NaEuTi₂O₆ [Pmn2₁] / DFT (r2SCAN) / CBM effective mass 10.00 m_0
RaBeH₄ [Ama2] / DFT (r2SCAN) / CBM effective mass 0.57 m_0
W2O2Te3Se4Cl8 [Cc] / r²SCAN+U+rVV10 / CBM effective mass 2.50 m_0
Y2MgSe4 [Pnma] / r²SCAN+rVV10 / CBM effective mass 0.66 m_0
LiBiSnCl₆ [P-31c] / r²SCAN+rVV10 / CBM effective mass 0.98 m_0
Ba₂LaInS₅ [Cmc2₁] / r²SCAN+rVV10 / CBM effective mass 0.35 m_0
C₁₂H₁₀N₆ [P-1] / r²SCAN+rVV10 / CBM effective mass 2.20 m_0
BiMo₂F₁₁ [Ibam] / r²SCAN+U / CBM effective mass 4.20 m_0